Compound, Symmetry, System, Theory, Work function Φ [eV]
rhombohedral Er2InTe, R-3m, (10-17)-oriented surface, r2SCAN, 3.95
orthorhombic Ni3Sn, Pmmn, "(100)-oriented surface, NM calculation", r2SCAN, 4.79
Heusler Co2TiAl, -, (331)-oriented surface, r2SCAN, 4.01
orthorhombic Dy2AsS, Pmmn, (102)-oriented surface, r2SCAN+rVV10, 2.88